First-principles data

Formula & Case & Method & Remark & Result \\
\hline
clean β-Si3N4(0001) & reaction Hf(NMe2)3* → Hf(NMe2)2* + NMe2* (further dissociation; following Hf(NMe2)4 → Hf(NMe2)3* + NMe2*; the grafted Hf is bonded to one N of the surface), cell cross-section 1.50 nm² parallel to the surface & RPBE//r2SCAN+rVV10 & not checked against measurements; a lower path may exist; other bonds change too & activation barrier (from the start of the path) 2.70 eV; reverse barrier 2.13 eV; overall barrier (largest rise from any state to a later one) 2.81 eV \\
a-InGaZnO4 with 6.9 OH/nm² & etch step *Ga + *OH + HI(g) → *Ga-I + H2O(g) (HI turning OH into H2O, with its I going to Ga), simulation cell with a 1.16 nm² cross-section parallel to the surface & r2SCAN+rVV10 & not checked against measurements; no saddle was found; one patch of a glass that a learned potential made; the barrier from the intact adsorbed state is unknown; the surface is metastable, as it has a lower form & activation barrier (from the start of the path) 0.00 eV; overall barrier (largest rise from any state to a later one, desorption included) 0.71 eV \\
hydroxylated monoclinic-phase ZrO2 (-111), bridging OH site density 4.5 per nm² & reaction O-Zr(C5H5)(NMe2)2* → O-Zr(C5H5)(NMeCH2)* + HNMe2 (hydrogen transfer between ligands; following O-H* + ZrCp(NMe2)3 → O-Zr(C5H5)(NMe2)2* + HNMe2; the grafted Zr is bonded to two O of the surface), cell cross-section 1.33 nm² parallel to the surface & HSE06-D3(BJ)//r2SCAN+rVV10 & not checked against measurements & activation barrier 2.12 eV; reverse barrier (from the adsorbed products) 0.36 eV; overall barrier (largest rise from any state to a later one, desorption included) 2.32 eV \\
clean Si(001)-(2×1) & reaction Ge (adatom) + Si (top layer) → Ge (top layer) + Si (adatom) (an adatom's exchange into the top layer), cell cross-section 2.36 nm² parallel to the surface & HSE06-D3(BJ)//r2SCAN+rVV10 & not checked against measurements; a bare dimer is flat rather than buckled in some state; a structure isn't fully relaxed; its electronic state is in doubt; the path was followed in a higher electronic state & activation barrier 0.83 eV; reverse barrier 0.35 eV \\
clean β2(2×4)-reconstructed GaAs(001) & reaction AsH3(g) → AsH2* + H* (dissociative adsorption; AsH2 goes to the Ga atom and H to the As atom) at a threefold atom at the trench's edge and the dimer atom that it bears (bare Ga and bare As), cell cross-section 2.55 nm² parallel to the surface & RPBE//r2SCAN+rVV10 & r2SCAN+rVV10 missed its lab check on barriers & activation barrier (from the adsorbed state) 0.96 eV; transition-state energy (relative to the separated reactants) 0.92 eV; reverse barrier 1.21 eV \\
Si(100) 2×1 with both atoms of every dimer bearing one Cl & etch step (*Si)2(*SiCl)SiCl → the surface without it + SiCl2(g) (SiCl2 leaving, with its neighbour's Cl), simulation cell with a 1.18 nm² cross-section parallel to the surface & HSE06-D3(BJ)//r2SCAN+rVV10 & r2SCAN+rVV10 missed its lab check on barriers; for the first to leave a perfect terrace & activation barrier 5.08 eV; reverse barrier (from the adsorbed products) 0.11 eV \\
chlorinated α-Al2O3(0001) surface with 5.1 terminal Cl/nm² and 5.1 bridging OH/nm² & etch step *AlCl + *OH + HF(g) + HF(g) → *AlCl-F + HF(g) + H2O(g) (HF turning OH into H2O, with a second HF as the proton's relay), computational cell spanning 1.37 nm² in the surface plane & HSE06-D3(BJ)//r2SCAN+rVV10 & not checked against measurements & activation barrier (from the adsorbed state) 1.47 eV; transition-state energy (relative to the separated reactants) 0.63 eV \\
α-cristobalite SiO2(101) at a single-silanol coverage of 4.9 groups/nm² & etch step (*O)2Si(OH)2 + H2O(g) → (*O)Si(OH)3 + *OH (H2O breaking the Si-O back bond; once the site has reacted with 1 H2O), computational cell spanning 1.63 nm² in the surface plane & r2SCAN+rVV10 & this method missed its lab check on barriers; a higher saddle may lie on the way & activation barrier (from the adsorbed state) 1.40 eV; transition-state energy (relative to the separated reactants) 0.63 eV; reverse barrier 0.86 eV \\
unpassivated monoclinic HfO2(-111) surface & reaction SiMe3Cl → SiMe3* + Cl* (dissociative adsorption), cell cross-section 1.31 nm² parallel to the surface & HSE06-D3(BJ)//r2SCAN+rVV10 & r2SCAN+rVV10 missed its lab check on barriers; a lower path may exist & activation barrier (from the adsorbed state) 0.47 eV; transition-state energy (relative to the separated reactants) -0.52 eV; reverse barrier 1.92 eV; overall barrier (largest rise from any state to a later one) 0.47 eV \\
GaN(10-10) with each surface Ga terminated by one F and each surface N by one H & etch step *NH + HF(g) → F (on 1 Ga) + *NH-H (HF splitting its H-F bond), computational cell spanning 0.99 nm² in the surface plane & RPBE//r2SCAN+rVV10 & not checked against measurements & activation barrier (from the adsorbed state) 1.90 eV; transition-state energy (relative to the separated reactants) 1.70 eV; reverse barrier 0.30 eV \\
H-covered 4H-SiC(0001) with bilayer steps, apart from the reacting sites & reaction F* + H* → HF(g) (recombinative desorption) at an atom of a step's edge and the lower terrace's nearest (C-F and Si-H), cell cross-section 2.62 nm² parallel to the surface & RPBE//r2SCAN+rVV10 & r2SCAN+rVV10 missed its lab check on barriers & activation barrier 2.43 eV; reverse barrier (from the adsorbed products) 0.84 eV \\
bare C54-TiSi2(001) & reaction Hf(NMe2)4 → C8H23HfN4* + H* (by C-H scission; Hf(NMe2)4 = tetrakis(dimethylamido)hafnium), 1.57 nm² cell & rev-vdW-DF2//r2SCAN+rVV10 & r2SCAN+rVV10 missed its lab check on barriers; the slab has a lower form & activation barrier (from the adsorbed state) 0.94 eV; transition-state energy (relative to the separated reactants) -2.25 eV \\
Ge(100)-(2×1), with one Cl on each dimer atom & etch step (*Ge)GeCl3 + *Ge-Cl → *Ge-*Ge + GeCl4(g), where the two that stay were already bonded before the step (GeCl4 leaving, with a neighbour's Cl; once the site has reacted with 2 Cl2), 1.28 nm² cell & r2SCAN+rVV10 & this method missed its lab check on barriers; includes the strain of a crowded layer & activation barrier 0.43 eV; reverse barrier (from the adsorbed products) 0.63 eV \\
bare Ru(0001) surface & reaction aniline → C6H6N* + H* (by C-H scission), cell footprint 1.01 nm² & RPBE//r2SCAN+rVV10 & r2SCAN+rVV10 missed its lab check on barriers & activation barrier (from the adsorbed state) 0.95 eV; transition-state energy (relative to the separated reactants) 0.07 eV \\
hydroxylated β-Ga2O3(010), with 5.8 terminal OH and 5.8 bridging OH per nm² & reaction O-H* + TiCl4 → O-TiCl3* + HCl (first ligand exchange), 1.37 nm² cell & rev-vdW-DF2//r2SCAN+rVV10 & r2SCAN+rVV10 missed its lab check on barriers; other bonds change too & activation barrier (from an intermediate) 0.54 eV; transition-state energy (relative to the separated reactants) -1.02 eV; reverse barrier (from an intermediate) 0.67 eV; overall barrier (largest rise from any state to a later one, desorption included) 0.96 eV \\
AlN(10-10), with one NH2 on each top Al and one H on each top N & reaction N-AlEt2* + NH3 + NH3 → N-AlEt(NH2)* + C2H6 + NH3 (co-reactant's ligand exchange; following N-H* + AlEt3 → N-AlEt2* + C2H6; the grafted Al is bonded to one N and one NH2 of the surface), 0.93 nm² cell & HSE06-D3(BJ)//r2SCAN+rVV10 & r2SCAN+rVV10 missed its lab check on barriers; a higher saddle may lie on the way; a lower path may exist & activation barrier (from the adsorbed state) 1.92 eV; transition-state energy (relative to the separated reactants) 1.06 eV; reverse barrier (from the adsorbed products) 2.50 eV \\
amorphous Ta2O5 with 4.7 OH per nm² & reaction O-H* + Ru(chd)(CO)3 → O-Ru(CO)3(chd·H)* (Ru(chd)(CO)3 = tricarbonyl(1,3-cyclohexadiene)ruthenium), 1.27 nm² cell & ωB97M-V//r2SCAN+rVV10 & r2SCAN+rVV10 missed its lab check on barriers; one patch of a glass that a learned potential made; the slab has a lower form & activation barrier (from the adsorbed state) 1.31 eV; transition-state energy (relative to the separated reactants) 0.16 eV \\
a-TiO2 (4.1 OH/nm²) & reaction Ru(chd)(CO)3 → Ru(chd)(CO)2* + CO (Ru(chd)(CO)3 = tricarbonyl(1,3-cyclohexadiene)ruthenium), cell footprint 1.46 nm² & optB88-vdW//r2SCAN+rVV10 & r2SCAN+rVV10 missed its lab check on barriers; a lower path may exist; one patch of a glass that a learned potential made & activation barrier (from the adsorbed state) 1.73 eV; transition-state energy (relative to the separated reactants) 0.62 eV \\
α-AlF3(01-12) at its fivefold site & ligand transfer F* + Sn(acac)2 → acac* + SnF(acac), which hands acac to a top Al atom (originally bonded to 5 F), 1.92 nm² cell & ωB97M-V//r2SCAN+rVV10 & r2SCAN+rVV10 missed its lab check on barriers; a higher saddle may lie on the way; a lower path may exist; the saddle covers only a later part of the step; the saddle may be that of another motion & activation barrier (from the start of the path) 0.30 eV; transition-state energy (relative to the separated reactants) -1.90 eV; overall barrier (largest rise from any state to a later one, desorption included) 1.10 eV \\
clean Si(001)-(2×1) surface with Ge as the topmost atomic layer & reaction Bi (adatom) + Ge (top layer) → Bi (top layer) + Ge (adatom) (an adatom's exchange into the top layer), cell cross-section 2.36 nm² parallel to the surface & RPBE//r2SCAN+rVV10 & not checked against measurements & activation barrier 0.79 eV; reverse barrier 1.09 eV \\
ZrF4 (β polymorph), (-111) surface & ligand transfer F* + SiHCl(CH3)2 → Cl* + SiHF(CH3)2, which hands Cl to a top Zr atom (originally bonded to 6 F), simulation cell with a 1.80 nm² cross-section parallel to the surface & ωB97M-V//r2SCAN+rVV10 & r2SCAN+rVV10 missed its lab check on barriers; the barrier may be largely the molecule's release from another site & activation barrier (from the adsorbed state) 1.00 eV; transition-state energy (relative to the separated reactants) 0.32 eV; reverse barrier (from the adsorbed products) 0.87 eV; overall barrier (largest rise from any state to a later one, desorption included) 1.00 eV \\
clean 2×1-reconstructed Si(001) surface with one Sb impurity just beneath the reaction site & reaction BH3(g) → BH2* + H* (dissociative adsorption) at the two atoms of one dimer (bare Si and bare Si), cell cross-section 2.36 nm² parallel to the surface & rev-vdW-DF2//r2SCAN+rVV10 & r2SCAN+rVV10 missed its lab check on barriers; a barrierless path may exist & activation barrier (from the adsorbed state) 0.08 eV; transition-state energy (relative to the separated reactants) -1.66 eV; reverse barrier 0.03 eV \\
clean Si(001)-2×1, with one As atom in the nearest like top site that isn't bonded to the site & reaction GeH4(g) → GeH3* + H* (dissociative adsorption) at the two atoms of one dimer (bare Si and bare Si), 2.36 nm² cell & HSE06-D3(BJ)//r2SCAN+rVV10 & r2SCAN+rVV10 missed its lab check on barriers & activation barrier (from the adsorbed state) 0.32 eV; transition-state energy (relative to the separated reactants) -0.18 eV; reverse barrier 2.35 eV \\
Mo(110) with 3.6 Cl per nm² on its terrace & etch step *MoCl3 + *Cl → MoCl4(g) (the Mo is an adatom, and takes Cl from the terrace), 1.12 nm² cell & RPBE//r2SCAN+rVV10 & not checked against measurements & activation barrier 0.40 eV \\
bare W(110) surface & reaction SiMe3Cl → C3H8ClSi* + H* (by C-H scission; SiMe3Cl = chlorotrimethylsilane), cell footprint 1.13 nm² & r2SCAN+rVV10 & this method missed its lab check on barriers & activation barrier (from the adsorbed state) 0.57 eV; transition-state energy (relative to the separated reactants) -0.23 eV \\
bare TiN(100) & reaction BuNH2 → C4H10N* + H* (by C-H scission, with the H going to the surface's N; BuNH2 = butylamine), 1.16 nm² cell & RPBE//r2SCAN+rVV10 & r2SCAN+rVV10 missed its lab check on barriers & activation barrier (from the adsorbed state) 1.61 eV; transition-state energy (relative to the separated reactants) 1.57 eV \\